DFT results

1. half-Heusler HfPtGe (space group F-43m): DFT (PBEsol) bulk modulus B 164 GPa